Simulation summary

- copper silver indium sulfide Cu3AgIn4S8 in C2: LAK (remark: doubtful: it includes the strain energy of another functional's geometry) AgInS2–CuInS2 mixing energy (Ama2 endmembers as reference) 3.407 meV per atom
- copper silver indium sulfide CuAg3In4S8 in Pm: HSE (remark: doubtful: it includes the strain energy of another functional's geometry) AgInS2–CuInS2 mixing energy (Ama2 endmembers as reference) 11.80 meV per atom